Simulation summary

NbMo7 (Im-3m) | GGA-PBEsol | ν_VRH 0.296 | isotropic aggregate VP 6.547 km/s | polycrystalline transverse sound velocity 3.525 km/s | Debye temperature from elastic wave velocities 469.2 K
Ru2ZrGe (Fm-3m) | GGA-PBEsol | ν_VRH 0.306 | isotropic aggregate VP 6.002 km/s | polycrystalline transverse sound velocity 3.175 km/s | Debye temperature from elastic wave velocities 428.5 K
Pt2CuGa (Pmmm) | GGA-PBEsol | ν_VRH 0.365 | isotropic aggregate VP 4.410 km/s | polycrystalline transverse sound velocity 2.035 km/s | Debye temperature from elastic wave velocities 284.7 K
pyrite-type SiN2 | r²SCAN | ν_VRH 0.111 | isotropic aggregate VP 14.08 km/s | polycrystalline transverse sound velocity 9.317 km/s | Debye temperature from elastic wave velocities 1565 K
CsO4I (F-43m) | LDA | ν_VRH 0.315 | isotropic aggregate VP 2.952 km/s | polycrystalline transverse sound velocity 1.534 km/s | Debye temperature from elastic wave velocities 183.2 K
GaIrV6 (Pm-3) | GGA-PBEsol | ν_VRH 0.298 | isotropic aggregate VP 6.338 km/s | polycrystalline transverse sound velocity 3.398 km/s | Debye temperature from elastic wave velocities 478.4 K
WLiCs2F6 (Fm-3m) | GGA-PBEsol | ν_VRH 0.422
α-quartz SiO2 (P3221) | GGA-PBEsol (remark: doubtful: two programs disagree under PBEsol) | ν_VRH 0.037; vs lab value: Poisson's ratio 0.077 (quartz, single crystal, isotropic average)
ZrSc2O (Cmmm) | GGA-PBEsol | ν_VRH 0.286 | isotropic aggregate VP 5.956 km/s | polycrystalline transverse sound velocity 3.259 km/s | Debye temperature from elastic wave velocities 420.6 K
OsSrRb2O6 (Fm-3m) | r²SCAN | ν_VRH 0.275 | isotropic aggregate VP 4.953 km/s | polycrystalline transverse sound velocity 2.759 km/s | Debye temperature from elastic wave velocities 361.6 K
GaCu2Zr (Fm-3m) | GGA-PBEsol | ν_VRH 0.370 | isotropic aggregate VP 4.914 km/s | polycrystalline transverse sound velocity 2.233 km/s | Debye temperature from elastic wave velocities 307.3 K
SnSc3C (Pm-3m) | PET-OMAD-S (machine-learned potential) | ν_VRH 0.183 | isotropic aggregate VP 6.600 km/s | polycrystalline transverse sound velocity 4.111 km/s | Debye temperature from elastic wave velocities 514.9 K